When PbO2 (Pbcn) is measured, the formation enthalpy is -265.8 kJ/mol, or -0.9183 eV/atom (α, 298 K). scrutinyite (PbO₂) was studied in SCAN+rVV10, where its formation energy equals -1.0 eV/atom.
Within PET-MAD-S 1.6+D3(BJ) (machine-learned potential), Al2NP (space group R3m) is found to have a formation energy of -0.8 eV/atom.
C10H12Cl2CuN4O2 (space group P-1) was studied in r2SCAN+D3(BJ), where its formation energy equals -0.2 eV/atom.
SrBa2YTe4 (space group P2/m) was studied in HSE06 hybrid DFT, where its formation energy equals -1.9 eV/atom.
Within r2SCAN meta-GGA, MnPtNi4 (space group Cmmm) is found to have a formation energy of -0.2 eV/atom.
Co1 Ir2 W1 (space group Ama2) was studied in DFT-LDA (remark: doubtful: it includes the strain energy of another functional's geometry), where its formation energy equals -0.3 eV/atom.
Within HSE06 hybrid DFT, Mg5SSe4 (space group Immm) is found to have a formation energy of -1.4 eV/atom.
Within DFT (PBEsol), Ni1 Pt2 Si3 (space group R3m) is found to have a formation energy of -0.5 eV/atom.
Within r2SCAN meta-GGA, Ga2TeS (space group P3m1) (P3m1 order with 17% unlike pairs) (remark: doubtful: it includes the strain energy of another functional's geometry) is found to have a formation energy of -0.5 eV/atom.
Cu2 Li1 S3 Se1 Ta1 (space group Ima2) was studied in HSE06 hybrid DFT, where its formation energy equals -0.9 eV/atom.
Ni1 Pt3 S8 (space group R3̄m) was studied in rev-vdW-DF2, where its formation energy equals -0.4 eV/atom.
Al1 B2 P2 Sb1 (space group P3m1) was studied in vdW-DF3-opt1, where its formation energy equals 0.0 eV/atom.
Within r2SCAN+D3(BJ)-ATM, C₁₈H₈N₄S₂ (space group C2/m) is found to have a formation energy of 0.1 eV/atom.
Al6 Rh1 Ru1 W4 (space group P3̄m1) was studied in r2SCAN meta-GGA, where its formation energy equals -0.3 eV/atom.
ordered AlP₀.₂As₀.₆Sb₀.₂ (space group C2) (C2 ordered phase, 50% dissimilar pairs) was studied in MACE-MPA-0 (machine-learned potential), where its formation energy equals -0.4 eV/atom.
Mo4 N4 Nb1 (space group I4/m) was studied in optB88-vdW (remark: doubtful: it includes the strain energy of another functional's geometry), where its formation energy equals -0.6 eV/atom.
O4 Se1 Te1 (space group C2) was studied in r2SCAN+D3(BJ) (remark: doubtful: it includes the strain energy of another functional's geometry), where its formation energy equals -0.9 eV/atom.
Within r2SCAN meta-GGA, Ba1 Ga4 O7 (space group Pmn2₁) is found to have a formation energy of -2.3 eV/atom.
Within SCAN, Ga2Si2S7 (space group C2/m) is found to have a formation energy of -0.5 eV/atom.
Within PET-OMat-S (machine-learned potential), Ag2 Co2 Cu1 Ru1 (space group C2/m) is found to have a formation energy of 0.4 eV/atom.
Co3 Ru7 (space group C2/m) was studied in DFT (PBEsol), where its formation energy equals 0.1 eV/atom.
Within r2SCAN meta-GGA, Al1 Au4 Zn2 (space group I4/mmm) is found to have a formation energy of -0.2 eV/atom.
Cs2NbI6 (space group Fm-3m) was studied in DFT-LDA (remark: doubtful: it includes the strain energy of another functional's geometry), where its formation energy equals -1.4 eV/atom.
Within vdW-DF-cx, Ca1 Hf1 N2 (space group P4/nmm) is found to have a formation energy of -1.8 eV/atom.